Calculated properties

crystal	space group	system	method	remark	result
Nb4Ni3Ge7	F222, no. 22	-	r2SCAN meta-GGA	-	B_0 158 GPa
CuAl3PN5	C222_1, no. 20	-	r2SCAN meta-GGA	-	E_f -1.1 eV per atom
RbTaW2Se6	P6_3/mcm, no. 193	-	r2SCAN+rVV10	-	mean atomic volume 26 Å³/atom
Y2CoMnO6	P21/c	-	HSE06 hybrid DFT	-	magnetic moment 0.0 Bohr magnetons per atom
Ra4TiO6	I4/mmm, no. 139	-	r2SCAN meta-GGA	-	mean atomic volume 19 Å³/atom
α-Gd2S3	-	-	r2SCAN meta-GGA	-	B_0 80 GPa
La2Po2O7	Fd-3m	-	r2SCAN+rVV10	-	mean atomic volume 16 Å³/atom
PbZrO4	P2/c, no. 13	-	r2SCANh	-	E_f -2.3 eV per atom
Y2AuAlO5	P-6m2, no. 187	-	evGW0 from r2SCAN	-	smallest direct gap from eigenvalue self-consistent GW0 4.83 eV
CaMgS2	R-3m, no. 166	-	DD-r2SCANH	-	offset of the lowest direct gap above the band gap computed with DD-r²SCANH 1.06 eV
CoIr7Au	P-3m1, no. 164	-	r2SCAN meta-GGA	-	E_f 0.1 eV per atom
Ba3AgCdS3F3	C222, no. 21	-	r2SCAN meta-GGA	-	B_0 54 GPa
ScNi5	F-43m, no. 216	-	r2SCAN meta-GGA	-	B_0 175 GPa
ScZrCo2Si2	P-62m	-	r2SCAN meta-GGA	-	mean atomic volume 15 Å³/atom
BiBO3	P6_3, no. 173	-	r2SCAN meta-GGA	with spin-orbit coupling	E_compound − E_competing phases 43 meV/atom
Y2Te3	R-3m, no. 166	-	r2SCAN+rVV10	-	shear modulus μ 16 GPa; elastic modulus (E) 40 GPa
LiGa3As2Te2	F-43m	-	r2SCAN+rVV10	-	mean atomic volume 25 Å³/atom
Bi6WO12	R-3, no. 148	-	r2SCAN+rVV10	-	calculated density 9.38 g/cm^3; E_compound − E_competing phases 16 meV/atom; crystal binding energy relative to isolated atoms 4.64 eV per atom
Pt2AgAu3	Cmcm	-	r2SCAN+rVV10	-	shear modulus μ 41 GPa; elastic modulus (E) 114 GPa
ErRh3Be2(110)	Imma, no. 74	-	DFT (PBEsol)	-	surface energy per unit area 2.2 J/m2
PdPtSi	I-4m2	-	r2SCAN meta-GGA	-	E_f -0.7 eV per atom
Zr9Sn3C8	R-3m, no. 166	compare: mixture	PBEsol against the same mixture relaxed again	-	ΔE vs. competing-phase mixture (PBEsol) 79 meV/atom
Ca7Ge2S6	R-3m, no. 166	-	HSE06 hybrid DFT	-	computed E_gap 1.1 eV
Ca2In2As2Te	P6_3/mmc, no. 194	-	r2SCAN+rVV10	-	calculated density 4.99 g/cm^3; E_compound − E_competing phases 20 meV/atom; crystal binding energy relative to isolated atoms 3.70 eV per atom